Simulation summary

- diamond cubic elemental silicon, complex of aluminum on a lattice site and tellurium on a lattice site, charge 0, spin 1/2, about C3v symmetry, nucleus: Si with 4 Si at 2.35 to 2.36 Å, 5.76 Å from the atom with the most spin, mean of 6 alike: DD-PBE0 on HSE06 geometries (remark: the cell is far too small for this state) net spin within the atom's Voronoi cell 0.007 electrons
- 3C-carborundum in F-43m, manganese-on-silicon substitution, 3C polytype, charge -2, spin 5/2, about Td symmetry, nucleus: Si with 4 C at 1.82 to 1.90 Å, 3.08 Å from the atom with the most spin, mean of 12 alike: DFT-HSE06 net spin within the atom's Voronoi cell 0.024 electrons, Ns↑ − Ns↓ in the atom's PAW sphere 0.003 electrons, Np↑ − Np↓ in the atom's PAW sphere 0.003 electrons, d contribution to the site's PAW-sphere spin magnetisation 0.005 electrons
- zinc blende gallium monoarsenide in F-43m, zirconium-on-gallium substitution, charge 0, spin 1/2, about D2 symmetry, nucleus: Ga with 4 As at 2.44 to 2.45 Å, 8.04 Å from the atom with the most spin, mean of 4 alike: DFT-HSE06 net spin within the atom's Voronoi cell 0.001 electrons
- ordered Hf0.5Zr0.5O2 in Pc, complex of a lanthanum-on-zirconium substitution and a tungsten-on-hafnium substitution, polar orthorhombic phase, Hf and Zr in alternate (001) planes, charge -2, spin 3/2, about C1 symmetry, nucleus: Zr with 7 O at 2.05 to 2.22 Å, 3.48 Å from the atom with the most spin: DFT-HSE06 net spin within the atom's Voronoi cell 0.010 electrons, Ns↑ − Ns↓ in the atom's PAW sphere 0.003 electrons, d contribution to the site's PAW-sphere spin magnetisation 0.007 electrons
- monoclinic hafnium(IV) oxide, complex of a silicon-on-hafnium substitution and a titanium-on-hafnium substitution, charge +1, spin 1/2, about C1 symmetry, nucleus: Hf with 7 O at 2.05 to 2.23 Å, 3.71 Å from the atom with the most spin: PBEsol on HSE06 geometries (remark: a lower, rearranged state exists) net spin within the atom's Voronoi cell -0.003 electrons
- zircon-type ZrSiO4, complex of a lanthanum-on-zirconium substitution and an yttrium-on-zirconium substitution, charge 0, spin 1, about C1 symmetry, nucleus: La with 8 O at 2.30 to 2.48 Å, part of the defect, 4.85 Å from the atom with the most spin: DD-PBE0 on HSE06 geometries (remark: the defect's images may have set the spin's place) net spin within the atom's Voronoi cell 0.015 electrons
- diamond-cubic germanium, phosphorus–vacancy pair (E center), at the measured lattice, charge -2, spin 1/2, about Cs symmetry, nucleus: Ge with 4 Ge at 2.46 to 2.53 Å, 2.53 Å from the atom with the most spin, mean of 2 alike: DFT-HSE06 (remark: probably depends on the cell's size; sensitive to the k-mesh) net spin within the atom's Voronoi cell 0.070 electrons, Ns↑ − Ns↓ in the atom's PAW sphere 0.008 electrons, Np↑ − Np↓ in the atom's PAW sphere 0.032 electrons, d contribution to the site's PAW-sphere spin magnetisation 0.002 electrons
- HfSiO4 in I41/amd, Ge on Hf's site, charge +1, spin 1/2, about C1 symmetry, nucleus: Ge with 6 O at 1.89 to 2.01 Å, part of the defect, 2.91 Å from the atom with the most spin: DD-PBE0 on HSE06 geometries net spin within the atom's Voronoi cell -0.002 electrons
- tetragonal rutile tin(IV) oxide, complex of an aluminum-on-tin substitution and a nitrogen-on-oxygen substitution, charge -1, spin 1/2, about C2v symmetry, nucleus: Sn with 6 O at 2.04 to 2.07 Å, 4.78 Å from the atom with the most spin: DD-PBE0 on HSE06 geometries net spin within the atom's Voronoi cell -0.001 electrons
- α-quartz SiO2 in P3221, Zr on Si's site next to interstitial F, charge 0, spin 1/2, about C1 symmetry, nucleus: F with 1 O at 2.05 Å, 1 Zr at 2.07 Å and 1 Si at 2.34 Å, part of the defect, 2.05 Å from the atom with the most spin: r2SCAN on HSE06 geometries net spin within the atom's Voronoi cell 0.230 electrons
- cubic yttrium sesquioxide in Ia-3, aluminum-on-yttrium substitution, charge -1, spin 1/2, on the Y site with 6 O at a mean 2.28 Å, about C1 symmetry, nucleus: Y with 6 O at 2.22 to 2.38 Å, 3.83 Å from the atom with the most spin: PBEsol on HSE06 geometries net spin within the atom's Voronoi cell 0.090 electrons
- zinc blende indium monophosphide, complex of a cadmium-on-indium substitution and a cadmium-on-indium substitution, charge -1, spin 1/2, about C2v symmetry, nucleus: Cd with 4 P at 2.54 to 2.60 Å, part of the defect, 2.6 Å from the atom with the most spin, mean of 2 alike: r2SCAN on HSE06 geometries (remark: probably depends on the cell's size) net spin within the atom's Voronoi cell 0.024 electrons
- β-trisilicon tetranitride in P63/m, complex of a phosphorus-on-silicon substitution and a titanium-on-silicon substitution, charge 0, spin 1/2, about C1 symmetry, nucleus: Si with 4 N at 1.67 to 1.74 Å, 2.98 Å from the atom with the most spin: r2SCAN on HSE06 geometries net spin within the atom's Voronoi cell 0.007 electrons
- diamond (carbon), gold on a lattice site, charge +1, spin 1, about C3v symmetry, nucleus: Au with 7 C at 1.90 to 2.52 Å, part of the defect and with the most spin: r2SCAN on HSE06 geometries net spin within the atom's Voronoi cell 0.367 electrons
- A-lanthanum sesquioxide, complex of an yttrium-on-lanthanum substitution and a vacancy on the oxygen sublattice, charge -1, spin 1/2, on the O site with 6 La at a mean 2.73 Å, about C1 symmetry, nucleus: La with 7 O at 2.35 to 2.83 Å, 3.84 Å from the atom with the most spin: DFT-HSE06 (remark: this charge is never the stable one; the defect's images may have set the spin's place) net spin within the atom's Voronoi cell 0.069 electrons, Np↑ − Np↓ in the atom's PAW sphere 0.002 electrons, d contribution to the site's PAW-sphere spin magnetisation 0.030 electrons, atomic f spin population ρf (PAW sphere) 0.008 electrons
- wurtzite aluminium nitride in P63mc, complex of a hafnium-on-aluminum substitution and a silicon-on-aluminum substitution, charge +1, spin 1/2, about C1 symmetry, nucleus: Si with 4 N at 1.73 to 1.78 Å, part of the defect, 3.25 Å from the atom with the most spin: PBEsol on HSE06 geometries (remark: sensitive to the k-mesh) net spin within the atom's Voronoi cell 0.020 electrons